Computed values

[PBEsol] Pd₂Pt₂TeSe₃S₄, isolated sheet: mixing energy relative to isostructural PdPtSe₂S₂ and PdPtTe₂S₂ sheets = -1.906 meV atom⁻¹